{"formula": "HfNbRh6", "sg": "P-6m2", "xc": "r²SCAN", "unscreened Drude plasma frequency ħω_p [eV]": 5.15, "smallest principal Drude plasma energy ħω_p [eV]": 5.07, "energy of the lowest-lying plasmon [eV]": 10.57, "total solar absorptance of an opaque surface [%]": 38, "luminous transmittance of a 10 nm thick film [%]": 10, "hyperbolic bandwidth [eV]": 0.00}
{"formula": "intermetallic Hf3Ni2Rh", "sg": "Cmmm, #65", "xc": "r²SCAN", "DOS at the Fermi level [per eV per atom]": 0.64}